DFT results

| Crystal | Space group | Case | Theory | Remark | Result |
|---|---|---|---|---|---|
| Al4Mo | Cm | Sn_Mo (10-fold site), 1 of 6 replaced | r2SCAN+SOC | doubtful: it includes the strain energy of another functional's geometry | substitution energy 3.01 eV |
| CaInMg | I4/mmm | V_In^{0}, calculated in a cell of 30 atoms | r2SCAN+rVV10 | - | density of states within about 0.4 eV of the Fermi level 0.588 states/eV per atom |